Simulation summary

1. intermetallic WNiPt (Imm2, No. 44): a search for other structures (r²SCAN, from learned potentials' guesses) relative energy of the lowest competing CSP structure (this crystal = 0) 4 meV atom⁻¹
2. Pt3GaSi5 (platinum gallium silicide) (Imm2, No. 44): a search for other structures (r²SCAN, from learned potentials' guesses) relative energy of the lowest competing CSP structure (this crystal = 0) 2 meV atom⁻¹
3. LaMoN3 (lanthanum molybdenum nitride) (R3c, No. 161): a search for other structures (r²SCAN, from learned potentials' guesses) relative energy of the lowest competing CSP structure (this crystal = 0) 7 meV atom⁻¹
4. PbV2O7 (lead vanadium oxide) (Pa-3, No. 205): a search for other structures (r²SCAN, from learned potentials' guesses) relative energy of the lowest competing CSP structure (this crystal = 0) -52 meV atom⁻¹
5. Si2TeO7 (Pa-3, No. 205): a search for other structures (r²SCAN, from learned potentials' guesses) relative energy of the lowest competing CSP structure (this crystal = 0) -34 meV atom⁻¹